Simulation summary

Calculations on Pb3SnSe4 (C2/m) with r2SCAN meta-GGA yield an average Se-site bond length (6 nearest neighbors) of 3.070 angstrom.
Calculations on PbCdSn2Se4 (P2/m) with r2SCAN meta-GGA yield an average Se-site bond length (6 nearest neighbors) of 2.993 angstrom.
Calculations on Mg4CdZnSe6 (P2/m) with DFT (PBEsol) yield an average Se-site bond length (6 nearest neighbors) of 2.729 angstrom.
Calculations on ordered Ba0.25Sr0.5Ca0.25Se (P2/m) with r2SCAN meta-GGA yield an average Se-site bond length (6 nearest neighbors) of 3.150 angstrom.
With HSE06 hybrid DFT, we obtain for In3YSb2Se6 (Cm) an average Se-site bond length (6 nearest neighbors) of 3.145 angstrom.
Calculations on K2AcSbSe4 (P2/m) with r2SCAN meta-GGA yield an average Se-site bond length (6 nearest neighbors) of 3.191 angstrom.